Simulation summary

## aqueous conversion of [Sn(C2H4NO2)(OH)(H2O)] (distorted seesaw, singlet, ligand bound by 1 amine N and 1 carboxyl O) to [Sn(C2H4NO2)(OH)] (trigonal pyramidal, singlet, ligand bound by 1 amine N and 1 carboxyl O), balanced by liquid water; ligand, in any protonation state: glycinate
PBE0-D3(BJ)/SMD//B3LYP-D4 with no outer waters results
remark: not checked against measurements
ΔG⦵ at 25 °C: -8.2 kJ/mol

## the aqueous conversion of [Ta(C5H9NO2)(OH)5] (octahedral, singlet, ligand bound by 1 carboxyl O, protonated at amine N) to [TaO(C5H9NO2)(OH)3(H2O)] (octahedral, singlet, ligand bound by 1 carboxyl O, protonated at amine N), balanced by liquid water; ligand, in any protonation state: L-prolinate
PBE0-D3(BJ)/SMD//B3LYP-D4 with no outer waters results
remark: not checked against measurements
ΔG⦵ at 25 °C: -1.4 kJ/mol

## aqueous conversion of [Ca(C2O4)(OH)(H2O)6]⁻ (distorted dodecahedral, singlet, ligand bound by 1 carboxyl O) to [Ca(C2O4)(OH)(H2O)5]⁻ (capped trigonal prismatic, singlet, ligand bound by 1 carboxyl O), balanced by liquid water; ligand, in any protonation state: oxalate
r2SCAN-D4/SMD//B3LYP-D4 with no outer waters results
remark: not checked against measurements
ΔG⦵ at 25 °C: -0.5 kJ/mol

## the aqueous conversion of [Zr(H3SiO4)2(OH)3(H2O)]⁻ (distorted octahedral, singlet, ligand bound by 2 O, protonated at O ×6) to [Zr(H3SiO4)2(OH)3(H2O)]⁻ (octahedral, singlet, ligand bound by 2 O, protonated at O ×6), ligand, in any protonation state: silicate
PBE0-D3(BJ)/SMD//B3LYP-D4 with no outer waters results
remark: not checked against measurements
ΔG⦵ at 25 °C: -8.4 kJ/mol

## the aqueous conversion of [VO(C4H4O6)(H2O)3] (distorted octahedral, doublet, ligand bound by 1 alcohol O and 1 carboxyl O, protonated at alcohol O and carboxyl O) to [VO(C4H4O6)(H2O)2] (square pyramidal, doublet, ligand bound by 1 alcohol O and 1 carboxyl O, protonated at alcohol O and carboxyl O), balanced by liquid water; ligand, in any protonation state: L-tartrate
PBE0-D3(BJ)/SMD//B3LYP-D4 with no outer waters results
remark: not checked against measurements
ΔG⦵ at 25 °C: -5.6 kJ/mol

## the aqueous conversion of [Cu(C2H2N3)(C2H3N3)(H2O)3]⁺ (square pyramidal, doublet, ligand bound by 2 ring N, protonated at ring N) to [Cu(C2H2N3)(C2H3N3)(H2O)4]⁺ (octahedral, doublet, ligand bound by 2 ring N, protonated at ring N), balanced by liquid water; ligand, in any protonation state: 1,2,4-triazole
LC-ωPBE-D3(BJ)/SMD//B3LYP-D4 with no outer waters results
remark: not checked against measurements
ΔG⦵ at 25 °C: 12.0 kJ/mol

## the aqueous conversion of [Hf(C5H7NO4)(OH)2(H2O)2] (distorted pentagonal bipyramidal, singlet, ligand bound by 1 amine N and 2 carboxyl O) to [Hf(C5H7NO4)(OH)2(H2O)] (octahedral, singlet, ligand bound by 1 amine N and 2 carboxyl O), balanced by liquid water; ligand, in any protonation state: L-glutamate
PBE0-D3(BJ)/SMD//B3LYP-D4 with no outer waters results
remark: not checked against measurements
ΔG⦵ at 25 °C: -8.5 kJ/mol

## the aqueous conversion of [La(C4H3O6)(H2O)6] (tricapped trigonal prismatic, singlet, ligand bound by 1 alcohol O, 1 alcohol OH and 1 carboxyl O, protonated at coordinated alcohol O) to [La(C4H3O6)(H2O)4] (capped trigonal prismatic, singlet, ligand bound by 1 alcohol O, 1 alcohol OH and 1 carboxyl O, protonated at coordinated alcohol O), balanced by liquid water; ligand, in any protonation state: L-tartrate
r2SCAN-D4/SMD//B3LYP-D4 with no outer waters results
remark: not checked against measurements
ΔG⦵ at 25 °C: 5.1 kJ/mol

## aqueous conversion of [Bi(NH3)3(H2O)5]³⁺ (distorted dodecahedral, singlet) to [Bi(NH3)3(H2O)3]³⁺ (octahedral, singlet), balanced by liquid water
ωB97M-V/SMD//B3LYP-D4 with no outer waters results
remark: not checked against measurements
ΔG⦵ at 25 °C: -7.2 kJ/mol

## aqueous conversion of [Sr(C3H2O4)(H2O)7] (square antiprismatic, singlet, ligand bound by 1 carboxyl O) to [Sr(C3H2O4)(H2O)6] (square antiprismatic, singlet, ligand bound by 2 carboxyl O), balanced by liquid water; ligand, in any protonation state: malonate
ωB97M-V/SMD//B3LYP-D4 with no outer waters results
remark: not checked against measurements
ΔG⦵ at 25 °C: -4.5 kJ/mol

## aqueous conversion of [Ca(C2H5O7P2)(H2O)6]⁻ (distorted capped trigonal prismatic, singlet, ligand bound by 1 phosphoryl O, protonated at alcohol O and phosphoryl O) to [Ca(C2H5O7P2)(H2O)4]⁻ (octahedral, singlet, ligand bound by 2 phosphoryl O, protonated at alcohol O and phosphoryl O), balanced by liquid water; ligand, in any protonation state: 1-hydroxyethane-1,1-diphosphonate
r2SCAN-D4/SMD//B3LYP-D4 with no outer waters results
remark: not checked against measurements
ΔG⦵ at 25 °C: -15.0 kJ/mol

## the aqueous conversion of [Co(C3H4N2)(H2O)5]³⁺ (octahedral, singlet, ligand bound by 1 ring N, protonated at ring N) to [Co(C3H4N2)(H2O)5]³⁺ (octahedral, quintet, ligand bound by 1 ring N, protonated at ring N), ligand, in any protonation state: imidazole
PBE0-D3(BJ)/SMD//B3LYP-D4 with no outer waters results
remark: not checked against measurements; a species may have a lower form
ΔG⦵ at 25 °C: -27.3 kJ/mol